one Mo atom on free-standing monolayer 1H-MoS2 with one S vacancy in the top face, under 6% biaxial tensile strain, at the first-order saddle point of the penetration path by r2SCAN+rVV10 → vertical displacement from the sheet midplane, upward positive -0.59 angstrom, Bader effective charge of Mo, positive for electron loss 0.85 e, Mo magnetic moment (Hirshfeld) 0.13 μB, total spin moment of the cell 0 μB, shortest Mo-S distance 2.40 angstrom, minimum Mo-Mo distance 2.42 angstrom
an isolated pair of neutral P and Br atoms, lowest electronic state found, positive if the Br end is positive by scalar-relativistic r2SCAN → electric dipole moment at an internuclear distance of 0.2 Å 1.95 D, electric dipole moment at an internuclear distance of 0.25 Å -1.63 D, electric dipole moment at an internuclear distance of 0.3 Å -2.43 D, electric dipole moment at an internuclear distance of 0.35 Å -0.39 D, electric dipole moment at an internuclear distance of 0.4 Å -0.28 D, electric dipole moment at an internuclear distance of 0.45 Å -0.24 D
the reaction SiBr3N(CH3)2* → N(CH3)2* + SiBr3* on Si-terminated hexagonal MoSi2(10-11) by harmonic transition-state theory on RPBE//rev-vdW-DF2 (remark: the surface itself rearranges; a lower path, on which other bonds change too, may exist) → log10 of the reverse rate coefficient in s⁻¹ per surface site at 300 °C, for unit coverages of the reacting species -1.8
dissociation AlH(Me-amd)* → AlH* + Me-amd* on the Rh(111) surface, Me-amd: N,N'-dimethylacetamidinate by RPBE//rev-vdW-DF2 (remark: this method puts whole depositions too far uphill) → energy of reaction with all species adsorbed separately 1.35 eV
titanium disilicide (Fddd), Cl-for-Si substitution (Cl_Si), a shortest, b intermediate, c longest by r²SCAN → ΔV_rel, 192-site supercell 3.5 Å3, distance from the point-defect atom to the closest titanium atom 2.50 angstrom, net atomic charge of the Cl defect atom from Bader analysis -0.83 e
aqueous cleavage of the As-O bond of As(OH)2-OAs(OH)2 (a cluster model of the native oxide of a III-V compound of As) by HF, reactants plus 3 explicit H2O, etchant conc. 1 M, direct non-adduct route by ωB97M-V/SMD//B3LYP-D4 (remark: this method missed its lab check) → Gibbs free energy of the reactant complex relative to the separated reactants at 25 °C 21.5 kJ/mol, ΔG‡ relative to separated reactants (As–F forming, As–O breaking, 4 H transfers, 25 °C) 75.4 kJ/mol, Gibbs free energy change from the separated reactants to the product complex at 25 °C 8.5 kJ/mol
amorphous In-Ga-Zn oxide (In:Ga:Zn = 1:2:1), O atom (bonded to 1 In and 2 Ga; 2.65 Å from the defect) at interstitial H (charge +1; as a hydroxyl; nearest metals Ga at 2.5 Å, In at 2.7 Å, Zn at 2.7 Å, In at 2.9 Å and Ga at 2.9 Å) by r²SCAN (remark: such values missed their lab check; a learned potential made the glass) → ¹⁷O C_Q 4.84 MHz, ηQ 0.24
amorphous SiO2 with a methylated surface, used as a model of SiOCH, having 2.8 Si-CH3 and 1.4 OH per square nanometer, reaction O-H* + acetone → O-(acetone·H)*, simulation cell cross-section 1.45 nm² by optB88-vdW//r2SCAN+rVV10 (remark: r2SCAN+rVV10 missed its lab check on barriers; one patch of a glass that a learned potential made; the slab may have a lower form) → activation energy from the adsorbed state 1.81 eV, apparent activation energy relative to the separated reactants 0.83 eV
the transition state of the gas-phase ligand exchange NbCl5 + SiH(CH3)3 → NbHCl4 + SiCl(CH3)3, singlet path by ωB97X-D3(BJ) → breaking Nb–Cl bond length 2.54 angstrom, MBO of the breaking Nb–Cl bond 0.63, breaking Si–H bond length 1.79 angstrom, MBO of the breaking Si–H bond 0.26, incipient Nb–H bond distance 1.77 angstrom, Nb–H Mayer bond order (forming bond) 0.63
trimolybdenum silicide (Pm-3n), isolated 0.78 nm thick (110) slab, conduction along [001] at 300 K, 9 layers of atoms, each face ending in silicon by r²SCAN (remark: not checked against measurements) → Sharvin conductance per unit width 5.29 G₀/nm, ballistic electrical conductance divided by cross-section area 0.527 ×10¹⁵ S/m², ballistic conductance per area normalized to the bulk value 0.639, σ/σ_bulk (same constant τ) 0.370
the gas-phase dissociative electron attachment e⁻ + Ru(CO)(NH3) → Ru(NH3)⁻ (as loosely held pieces) + CO by B2GP-PLYP-D3(BJ)//ωB97X-D3(BJ) (remark: not checked against measurements) → 0 K thermochemical threshold energy 2.38 eV
antipolar orthorhombic (Pbca) Hf0.5Zr0.5O2 with Ti on 6.25% of the cation sites, clamped to the polar phase's (111) plane at -3% biaxial strain, in its own lowest orientation, one quasi-random Hf15Zr15Ti2O64 cell by r2SCAN+rVV10 → volume per cation 31.90 Å3, average biaxial film stress σf (compressive negative) -12.5 GPa
reactant complex of the gas-phase reaction Si(CH3)2(N(CH3)2)2 + HOSiH2OSiH2OH → Si(CH3)2(N(CH3)2)(OSiH2OSiH2OH) + HN(CH3)2, singlet; second reactant: a molecular model of a pair of neighbouring silanols; surface modeled: silica by ωB97M-V//ωB97X-D3(BJ) (remark: not checked against measurements) → ΔH(298 K) relative to separated reactants -61.1 kJ/mol
pentatungsten trisilicide (I4/mcm), exactly stoichiometric by PBEsol + transition-state theory with r2SCAN vibrations (remark: the same calculation in r2SCAN missed its lab check on diffusion in compounds; leaves out a mechanism that could be faster; a lower path may exist) → Ea of the formula-unit net-transport diffusivity (not tracer) at 300 °C, ∥ c 3.38 eV, base-10 logarithm of the formula-unit diffusion coefficient for net, non-tracer transport parallel to c, in cm²/s, at 100 °C -46.6, base-10 logarithm of the formula-unit diffusion coefficient for net, non-tracer transport parallel to c, in cm²/s, at 300 °C -30.7, base-10 logarithm of the formula-unit diffusion coefficient for net, non-tracer transport parallel to c, in cm²/s, at 400 °C -26.3
Pd substituting for S in free-standing monolayer 1T-SnS2 by HSE (remark: such sites, shapes and spins missed their lab check) → total spin magnetization for charge state 0 0.0 μB, dNN(Pd–Sn), q = 0 2.62 angstrom, atomic charge of Pd by Bader partitioning, total charge 0 -0.40 e, total spin magnetization for charge state -1 1 μB, dNN(Pd–Sn), q = -1 2.53 angstrom, atomic charge of Pd by Bader partitioning, total charge -1 -0.26 e
interstitial B at the (111) twin boundary in MnP-type NiSi, most stable interstitial site, one solute atom per 1.14 nm² by r²SCAN (remark: not checked against measurements) → segregation energy, E_seg, with the solute at an interstitial site in bulk NiSi as reference (negative for attraction) -1.77 eV
amorphous In-Ga-Zn oxide (In:Ga:Zn = 3:1:1), Ga atom (bonded to 4 O at 1.80 to 1.90 Å), defect-free, quenched sample 3 by r2SCAN with semicore states (remark: such values missed their lab check; a learned potential made the glass) → ⁷¹Ga NMR quadrupolar coupling parameter C_Q -17.0 MHz
IGZO (P2/m), Li-N pair (Li_Zn–N_O), Ga and Zn ordered in rows, charge +1, spin 1/2, on the O site with 2 Ga and 2 Zn at a mean 2.03 Å, about C1 symmetry, nucleus: Ga with 3 O at 1.82 to 1.84 Å and 1 N at 1.90 Å, 1.9 Å from the atom with the most spin by PBEsol on HSE06 geometries (remark: this charge is never the stable one; the isotropic part lacks core polarization) → Fermi contact term for ⁶⁹Ga -50.0 MHz, axial hyperfine coupling constant b of ⁶⁹Ga (with A∥ = a + 2b) 2.77 MHz
otherwise H-saturated Si(110) surface, band of the antisymmetric deformation of SiH3 bonded to Si (2 modes per cell) at the reacting site after the step Si2H6(g) → Si2H5* + H* (at two bonded surface atoms (bare Ge and bare Ge)), supercell cross-section 1.3 nm² by GGA-PBEsol (remark: the product may have lower forms) → harmonic band position averaged over modes with intensities as weights 887 cm⁻¹
interstitial H in amorphous In-Ga-Zn oxide (In:Ga:Zn = 2:1:2), charge -1, as a hydroxyl whose O is bonded to Zn at 2.13 Å, In at 2.21 Å, Zn at 2.21 Å, with the next O 2.69 Å from H by r²SCAN (remark: a learned potential made the glass; this method's wavenumbers just missed their lab check) → harmonic vibrational frequency of the O-H stretch 3765 cm⁻¹, O-H bond length 0.965 angstrom, QTAIM charge of H 0.56 e
a-InGaZnO (In:Ga:Zn = 10:1:1), H atom (neighbours In at 1.84 Å (which has 4 O), In at 2.05 Å (6 O); nearest O at 2.36 and 2.69 Å) at an O vacancy holding one H (charge +1; as H on metal; the missing O was bonded to 4 In; nearest metals In at 2.1 Å, In at 2.2 Å, In at 2.3 Å, In at 2.6 Å and In at 3.5 Å) by LAK on r2SCAN geometries (remark: such values missed their lab check, which had only other elements; a learned potential made the glass) → ²H NMR quadrupolar coupling parameter C_Q 0.062 MHz, ηQ 0.17
V_O complex with 2 N replacing 2 neighboring O, near the a-HfO2/a-In2O3 interface, 0.6 Å into the a-In2O3 from interface 1 by HISS (remark: one site in one model; shallow levels aren't counted; the defect moves or rebonds away from this site; a nearby site is lower; a lower state of another sort isn't counted; includes a wider rearrangement of the stack) → stable charge state at the a-In2O3 VBM 4 e, stable charge state at the CBM of amorphous In2O3 2 e
dititanium nitride (P42/mnm), Mo diffusion by exchange with a vacancy, Ti-site substitutional–vacancy pair, vacancy also on the Ti site by r²SCAN (remark: not checked against measurements; activation energies built on it missed their lab check) → migration barrier in all three dimensions 3.26 eV, energy of the highest solute–vacancy exchange transition state above the lowest-energy solute–vacancy pair 3.26 eV
germanium, N-Si pair (N_Ge–Si_Ge), spin-polarized, total moment 1 μB at charge state 0 and 0 μB at charge state -1 by r²SCAN (remark: this method missed its lab check) → E(0/1−) - E_VBM 0.13 eV, E_CBM - E(0/1−) 0.31 eV